According to r2SCAN meta-GGA, Sc8IrSn2 (space group C2/m) has a cell volume per atom of 23 Å3/atom. At the r²SCAN+U level, Ba2GaMoO6 (space group I4/mmm) shows a cell volume per atom of 13 Å3/atom. At the r2SCAN meta-GGA level, ScZr6In (space group P4/mmm) shows a cell volume per atom of 23 Å3/atom. According to r²SCAN+rVV10, NaTlGeCl4 (space group P21/m) has a cell volume per atom of 28 Å3/atom.